First-principles data

MgSc2MnO6 (R-3, #148), sodium replacing magnesium, on 1 of 4 sublattice sites
functional: r2SCAN+rVV10
net spin moment of the cell: 11 μB
largest spin moment on one atom: 2.601 μB

rhombohedral ScCuO2, silver replacing scandium, dopant: Ag, 14.3%
functional: v2-sregTM
net spin moment of the cell: 2 μB
largest spin moment on one atom: 0.436 μB

FeRh2Se4 (P-1, #2), gold replacing iron, on 1 of 4 sublattice sites
functional: hybrid DFT (HSE06)
remark: doubtful: the moment doesn't fit the electron count, so bands are partly filled on this k-mesh
net spin moment of the cell: 3.999 μB
largest spin moment on one atom: 3.460 μB

ZnGeO3 (Pnma), In substituting for Ge, 1 in 8
functional: DFT-PBEsol
remark: doubtful: the moment doesn't fit the electron count, so bands are partly filled on this k-mesh
net spin moment of the cell: 0.749 μB
largest spin moment on one atom: 0.053 μB

3R delafossite YCuO2, cadmium replacing yttrium, on 1 of 7 sublattice sites
functional: LDA+U
net spin moment of the cell: 1 μB
largest spin moment on one atom: 0.153 μB

SiC2N4 (Pn-3m, #224), molybdenum replacing silicon, on 1 of 8 sublattice sites
functional: r2SCAN+D3(BJ)-ATM
net spin moment of the cell: 2 μB
largest spin moment on one atom: 0.919 μB

3R β-CuCNS, gallium replacing carbon, on 1 of 8 sublattice sites
functional: DFT-PBEsol
remark: doubtful: the moment doesn't fit the electron count, so bands are partly filled on this k-mesh
net spin moment of the cell: 0.671 μB
largest spin moment on one atom: 0.120 μB

KAcSeTe (R3m), neutral Te vacancy, 28-atom cell
functional: DFT-PBEsol
remark: doubtful: the moment doesn't fit the electron count, so bands are partly filled on this k-mesh
net spin moment of the cell: 0.749 μB
largest spin moment on one atom: 0.035 μB

AgVF6 (R-3, #148), neutral fluorine-site vacancy, cell size N_atoms = 32
functional: r2SCAN+D3(BJ)-ATM
net spin moment of the cell: 1 μB
largest spin moment on one atom: 0.764 μB

LiAg2SbSe4 (I-4, #82), cadmium replacing silver (site 2 of 2), on 1 of 8 sublattice sites
functional: DFT-PBEsol
remark: doubtful
net spin moment of the cell: 0.253 μB
largest spin moment on one atom: 0.013 μB

Sc3In3Ga2N8 (P2/m, #10), neutral indium-site vacancy (site 2 of 2), cell size N_atoms = 32
functional: PBEsol+SOC
remark: doubtful
net spin moment of the cell: 0.964 μB

YMn2Al5 (I4/mmm, #139), neutral yttrium-on-aluminum antisite (12-fold site), cell size N_atoms = 32
functional: HSE12s
remark: doubtful
net spin moment of the cell: 29.94 μB

Pt2SSe2Te (P21), P substituting for Se (next to 2 Pt and 1 Te), 12.5% P
functional: r2SCAN+rVV10
remark: doubtful: the moment doesn't fit the electron count, so bands are partly filled on this k-mesh
net spin moment of the cell: 0.556 μB
largest spin moment on one atom: 0.123 μB

HfZr3S7Se (P3m1, #156), lanthanum replacing zirconium (site 1 of 3), on 1 of 9 sublattice sites
functional: rev-vdW-DF2
remark: doubtful: the moment doesn't fit the electron count, so bands are partly filled on this k-mesh
net spin moment of the cell: 0.547 μB
largest spin moment on one atom: 0.091 μB

beryllium bromide (Ibam, #72), selenium replacing bromine, dopant: Se, 5%
functional: r2SCAN+D3(BJ)
net spin moment of the cell: 0.999 μB
largest spin moment on one atom: 0.519 μB

KCuS (Pnma, #62), nickel replacing copper, on 1 of 8 sublattice sites
functional: DFT (LDA)
net spin moment of the cell: 1 μB
largest spin moment on one atom: 0.694 μB

cristobalite-like GeSe2 (I-42d), Re substituting for Ge, 1 in 10
functional: EV93
net spin moment of the cell: 0.994 μB
largest spin moment on one atom: 0.585 μB

SrH4N2 (Fddd, #70), lutetium replacing strontium, on 1 of 4 sublattice sites
functional: DFT (r2SCAN)
remark: doubtful
net spin moment of the cell: 0.310 μB
largest spin moment on one atom: 0.010 μB

strontium tetraborate (Pmn21, #31), zinc replacing boron (site 2 of 2), on 1 of 16 sublattice sites
functional: DFT-PBEsol
remark: doubtful: the cell isn't fully relaxed
net spin moment of the cell: 1 μB
largest spin moment on one atom: 0.187 μB

chromium diarsenide (Pnn2, #34), neutral chromium-on-arsenic antisite, cell size N_atoms = 36
functional: DFT (r2SCAN)
net spin moment of the cell: 1 μB
largest spin moment on one atom: 2.906 μB

scheelite-type yttrium orthovanadate, iron replacing vanadium, on 1 of 4 sublattice sites
functional: PBEsol+SOC
net spin moment of the cell: 2.994 μB
largest spin moment on one atom: 2.103 μB
largest orbital moment on one atom, in size: 0.034 μB

In2Ga2PAs3 (Pm, #6), neutral indium-site vacancy (next to 3 As and 1 P), cell size N_atoms = 32
functional: hybrid DFT (HSE06)
remark: doubtful
net spin moment of the cell: 0.249 μB
largest spin moment on one atom: 0.029 μB

scheelite-type strontium molybdate, magnesium replacing molybdenum, on 1 of 4 sublattice sites
functional: PBEsol+U
net spin moment of the cell: 4 μB
largest spin moment on one atom: 0.821 μB

Sn5Ge4Si3 (P3m1, #156), manganese replacing silicon (next to 3 Ge and 1 Sn), on 1 of 9 sublattice sites
functional: r2SCAN+rVV10
remark: doubtful: the moment doesn't fit the electron count, so bands are partly filled on this k-mesh
net spin moment of the cell: 3.667 μB
largest spin moment on one atom: 4.088 μB